DFT results

cubic Sm₃InO (samarium indium oxide) (Pm3̄m) was studied in PBEsol, where its crystallographic density D_x equals 8.230 g cm⁻³, its nearest-neighbor distance averaged over all atoms equals 2.651 Å, its a equals 4.897 Å and its mean distance between the samarium site and the 2 closest atoms equals 2.448 Å. Within PBEsol, orthorhombic HgGeS (Cmcm) is found to have a crystallographic density D_x of 7.075 g cm⁻³, a nearest-neighbor distance averaged over all atoms of 2.632 Å, an a of 3.703 Å, a cell length b of 20.37 Å, a c lattice constant of 3.801 Å and a mean distance between the sulfur site and the 5 closest atoms of 2.613 Å. trigonal NiGe₄ (nickel germanide) (P3₁21) was studied in r2SCAN, where its crystallographic density D_x equals 6.954 g cm⁻³, its nearest-neighbor distance averaged over all atoms equals 2.476 Å, its a equals 6.104 Å, its c lattice constant equals 7.754 Å and its mean distance between the Ge site and its first-shell neighbors equals 2.626 Å. Within HSE06+D3, alpha-CF₄ (C2/c) (at 1.5 GPa) is found to have a crystallographic density D_x of 2.496 g cm⁻³, a nearest-neighbor distance averaged over all atoms of 1.324 Å, a shortest bond length from F to its first coordination sphere of 1.324 Å and a first-shell F bond distance (max.) of 1.325 Å. monoclinic AgZnAlSe₃ (silver zinc aluminum selenide) (Cc) was studied in HSE06, where its crystallographic density D_x equals 4.979 g cm⁻³, its nearest-neighbor distance averaged over all atoms equals 2.432 Å, its a equals 7.147 Å, its cell length b equals 12.27 Å, its c lattice constant equals 7.134 Å and its lattice parameter β (conventional cell) equals 111.3 deg. Within r2SCAN+D3(BJ), triclinic C₇H₇IN₂O (P1̄) is found to have a crystallographic density D_x of 2.107 g cm⁻³, a nearest-neighbor distance averaged over all atoms of 1.199 Å, an a of 7.617 Å, a cell length b of 7.961 Å, a c lattice constant of 8.357 Å and a mean distance between the I site and its first-shell neighbors of 2.483 Å. Within HSE06+D3, orthorhombic C₂H₆IP (Pbca) is found to have a crystallographic density D_x of 2.215 g cm⁻³, a nearest-neighbor distance averaged over all atoms of 1.303 Å, an a of 6.469 Å, a cell length b of 11.43 Å, a c lattice constant of 15.25 Å and a mean distance between the phosphorus site and the 2 closest atoms of 1.827 Å. rhombohedral Pb₃Be₂S₅ (lead beryllium sulfide) (R3m) was studied in r2SCAN+rVV10, where its crystallographic density D_x equals 6.036 g cm⁻³, its nearest-neighbor distance averaged over all atoms equals 2.381 Å, its a equals 3.794 Å, its c lattice constant equals 52.96 Å and its mean distance between the beryllium site and the 4 closest atoms equals 2.230 Å. Within r2SCAN, Nb3O5 (P1) is found to have a crystallographic density D_x of 6.212 g cm⁻³, a nearest-neighbor distance averaged over all atoms of 2.048 Å, an a of 5.091 Å, a cell length b of 6.172 Å, a c lattice constant of 6.800 Å and a mean distance between the O site and its first-shell neighbors of 2.111 Å. TlGeTe3 (P21/m) (at 1 GPa) was studied in r2SCAN (remark: doubtful: the cells may differ in a second way, such as a distortion that only some of them made, so their differences needn't come from the stated change), where its crystallographic density D_x equals 7.257 g cm⁻³, its nearest-neighbor distance averaged over all atoms equals 2.998 Å, its shortest bond length from Te to its first coordination sphere equals 2.857 Å, its first-shell Te bond distance (max.) equals 3.641 Å and its ΔV/V_0 equals -5.077 %. hexagonal intermetallic Zr₃Sn (P6₃/mmc) was studied in r2SCAN, where its crystallographic density D_x equals 7.297 g cm⁻³, its nearest-neighbor distance averaged over all atoms equals 3.136 Å, its a equals 6.312 Å, its c lattice constant equals 5.176 Å and its mean distance between the zirconium site and the 12 closest atoms equals 3.162 Å. rhombohedral Cd₂GaBiO₆ (cadmium gallium bismuth oxide) (R3) was studied in PBEsol, where its crystallographic density D_x equals 8.091 g cm⁻³, its nearest-neighbor distance averaged over all atoms equals 2.057 Å, its a equals 5.524 Å, its c lattice constant equals 13.96 Å and its mean distance between the cadmium site and the 6 closest atoms equals 2.343 Å. TiCo2Zn3 (Cmmm) was studied in PBEsol, where its crystallographic density D_x equals 8.000 g cm⁻³, its nearest-neighbor distance averaged over all atoms equals 2.464 Å, its a equals 3.983 Å, its cell length b equals 9.221 Å, its c lattice constant equals 4.091 Å and its mean distance between the titanium site and the 12 closest atoms equals 2.654 Å. A15 Nb₃Al (Pm3̄n) (uniaxial strain ε = -1.5% along [001]) was studied in r2SCAN, where its crystallographic density D_x equals 7.309 g cm⁻³, its nearest-neighbor distance averaged over all atoms equals 2.631 Å, its shortest bond length from Al to its first coordination sphere equals 2.881 Å, its first-shell Al bond distance (max.) equals 2.903 Å and its ⟨ε_⊥⟩ equals 0.601 %. When unstrained Nb3Al (A15, Pm-3n) is measured, the density is 7.3 g/cm³. Within r2SCAN, orthorhombic Rb₂SnPo₂ (Ibam) is found to have a crystallographic density D_x of 4.809 g cm⁻³, a nearest-neighbor distance averaged over all atoms of 3.409 Å, an a of 8.060 Å, a cell length b of 15.45 Å, a c lattice constant of 7.848 Å and a mean distance between the tin site and the 4 closest atoms of 3.168 Å. tetragonal intermetallic V₂PtAuNi₈ (P4̄m2) was studied in PBEsol, where its crystallographic density D_x equals 11.47 g cm⁻³, its nearest-neighbor distance averaged over all atoms equals 2.421 Å, its a equals 4.618 Å, its c lattice constant equals 6.540 Å and its mean distance between the platinum site and the 16 closest atoms equals 2.724 Å. Within r2SCAN, cubic intermetallic Cd₃In (Pm3̄m) (biaxial ε_∥ = +1.6%, (001) plane) is found to have a crystallographic density D_x of 8.129 g cm⁻³, a nearest-neighbor distance averaged over all atoms of 3.181 Å, a shortest bond length from Cd to its first coordination sphere of 3.181 Å, a first-shell Cd bond distance (max.) of 3.228 Å and a strain along the (001) plane normal of -1.373 %. Within r2SCAN, orthorhombic MgHg₄Zn₂S₇ (magnesium mercury zinc sulfide) (Imm2) is found to have a crystallographic density D_x of 5.944 g cm⁻³, a nearest-neighbor distance averaged over all atoms of 2.457 Å, an a of 4.031 Å, a cell length b of 4.035 Å, a c lattice constant of 40.60 Å and a mean distance between the sulfur site and the 4 closest atoms of 2.487 Å. Within r2SCAN, CuHg2GaSe4 (Aem2) is found to have a crystallographic density D_x of 6.944 g cm⁻³, a nearest-neighbor distance averaged over all atoms of 2.478 Å, an a of 8.433 Å, a cell length b of 8.339 Å and a c lattice constant of 11.57 Å. Within r2SCAN, V3MoN2 (P3m1) is found to have a crystallographic density D_x of 7.018 g cm⁻³, a nearest-neighbor distance averaged over all atoms of 2.009 Å, an a of 2.901 Å, a c lattice constant of 8.983 Å and a mean distance between the vanadium site and the 3 closest atoms of 1.989 Å. Within r2SCAN, tetragonal Ba₂Ag₄Sn₃As (barium silver tin arsenide) (P4̄m2) is found to have a crystallographic density D_x of 7.219 g cm⁻³, a nearest-neighbor distance averaged over all atoms of 2.964 Å, an a of 4.837 Å, a c lattice constant of 11.18 Å and a mean distance between the arsenic site and the 4 closest atoms of 2.788 Å. rhombohedral intermetallic HfSc₃Ru₆Ni₂ (R3m) was studied in r2SCAN, where its crystallographic density D_x equals 9.257 g cm⁻³, its nearest-neighbor distance averaged over all atoms equals 2.673 Å, its a equals 5.104 Å, its c lattice constant equals 24.74 Å and its mean distance between the hafnium site and the 16 closest atoms equals 3.012 Å. Within PBEsol, tetragonal intermetallic PdNi₂Sn (P4/mmm) is found to have a crystallographic density D_x of 10.47 g cm⁻³, a nearest-neighbor distance averaged over all atoms of 2.662 Å, an a of 3.834 Å, a c lattice constant of 3.695 Å and a mean distance between the tin site and the 12 closest atoms of 2.679 Å. Within r2SCAN, Cd2SnS3 (Immm) is found to have a crystallographic density D_x of 5.597 g cm⁻³, a nearest-neighbor distance averaged over all atoms of 2.733 Å, an a of 3.933 Å, a cell length b of 5.646 Å, a c lattice constant of 11.75 Å and a mean distance between the cadmium site and the 6 closest atoms of 2.766 Å. tetragonal VPd₇Ge₂ (vanadium palladium germanide) (I4/mmm) was studied in PBEsol, where its crystallographic density D_x equals 10.21 g cm⁻³, its nearest-neighbor distance averaged over all atoms equals 2.537 Å, its a equals 3.928 Å, its c lattice constant equals 19.84 Å and its mean distance between the Pd site and its first-shell neighbors equals 2.692 Å. tetragonal TiMo₂SiN₂ (P4mm) was studied in r2SCAN, where its crystallographic density D_x equals 6.782 g cm⁻³, its nearest-neighbor distance averaged over all atoms equals 2.221 Å, its a equals 2.850 Å, its c lattice constant equals 8.920 Å and its mean distance between the Ti site and its first-shell neighbors equals 2.194 Å. Within r2SCAN, HfTi7B4N4 (Cm) is found to have a crystallographic density D_x of 6.120 g cm⁻³, a nearest-neighbor distance averaged over all atoms of 1.982 Å, an a of 6.356 Å, a cell length b of 6.093 Å, a c lattice constant of 8.731 Å and a lattice parameter β (conventional cell) of 100.5 deg. Within r2SCAN, orthorhombic intermetallic Hf₃Sc₂In₃ (Immm) is found to have a crystallographic density D_x of 9.173 g cm⁻³, a nearest-neighbor distance averaged over all atoms of 3.071 Å, an a of 4.316 Å, a cell length b of 4.361 Å, a c lattice constant of 18.66 Å and a mean distance between the scandium site and the 12 closest atoms of 3.163 Å. Within PBEsol, orthorhombic intermetallic Fe₅PtPdNi (Immm) is found to have a crystallographic density D_x of 10.86 g cm⁻³, a nearest-neighbor distance averaged over all atoms of 2.565 Å, an a of 7.258 Å, a cell length b of 7.285 Å and a c lattice constant of 7.395 Å. Within PBEsol, NaCu2AsSe4 (P-42m) is found to have a crystallographic density D_x of 4.840 g cm⁻³, a nearest-neighbor distance averaged over all atoms of 2.502 Å, an a of 5.179 Å, a c lattice constant of 6.919 Å and a mean distance between the sodium site and the 6 closest atoms of 3.130 Å. Within r2SCAN, rhombohedral intermetallic Sc₂Ir₃In₂ (R3m) is found to have a crystallographic density D_x of 11.50 g cm⁻³, a nearest-neighbor distance averaged over all atoms of 2.723 Å, an a of 4.544 Å, a c lattice constant of 21.71 Å and a mean distance between the In site and its first-shell neighbors of 2.895 Å. Within r2SCAN, cubic intermetallic LaMn₂ (Fd3̄m) (remark: not the ground state) is found to have a crystallographic density D_x of 6.441 g cm⁻³, a nearest-neighbor distance averaged over all atoms of 2.993 Å, an a of 8.006 Å and a mean distance between the manganese site and the 6 closest atoms of 2.830 Å.